First-principles data

We ran r²SCAN+rVV10 on monoclinic SrAg2SnSe2S2 in C2 and found that its mean phonon frequency (Ag) is 77 cm-1, its mean phonon frequency (Sr) is 82 cm-1, its mean phonon frequency (Sn) is 146 cm-1, its mean phonon frequency (Se) is 133 cm-1 and its mean phonon frequency (S) is 218 cm-1. When electrons in orthorhombic Rb2MgH4 in Pnma is calculated with r²SCAN + SOC, the highest power factor over relaxation time (300 K) is 13 ×10¹⁰ W/(m K² s), the highest power factor over relaxation time (600 K) is 24 ×10¹⁰ W/(m K² s) and the highest power factor over relaxation time (900 K) is 34 ×10¹⁰ W/(m K² s).